Calculated properties

When diffusion of the F interstitial or interstitialcy along the Σ5 (310)[001] symmetric tilt grain boundary in rock-salt TiN is calculated with RPBE (remark: not checked against measurements), the E_seg relative to the same defect in bulk TiN (negative = bound) is -5.04 eV.